HSE06 ΔSCF on r2SCAN geometries predicts that a defect pair of a Mg-for-Ga substitution and a Te-for-As substitution in gallium(III) arsenide (charge 0, atom: As with 3 Ga at 2.42 to 2.43 Å and 1 Mg at 2.51 Å, 2.5 Å from the defect) (remark: such values missed their lab check; one k-point can split like atoms by about 0.3 eV) has a core-level As 3d binding-energy shift (relative to the perfect crystal) of -0.44 eV.
PBEsol ΔSCF on HSE06 geometries predicts that an As atom (bonded to 1 Si at 2.42 Å, 1 Ga at 2.49 Å and 1 In at 2.67 Å; bonded to the added Si; 0.6 Å into the In0.5Ga0.5As from the interface) at a Ga dangling bond (backed by three As) with Si in place of the Ga (charge +1; spin moment 1 μB; 1.0 Å into the In0.5Ga0.5As from the interface) in a stack of Al₂O₃ film on the In₀.₅Ga₀.₅As(110) substrate (remark: atoms' shifts narrowly missed their lab check; one small model of the interface; the alloy is an ordered stand-in; the mean of any spin-split line) has a core-level As 3d binding-energy shift (relative to the same atom without the defect) of 0.53 eV.